Within HSE, Rb2CdGeSe4 in I-4 is found to have a volume per atom of 33.0 Å³/atom.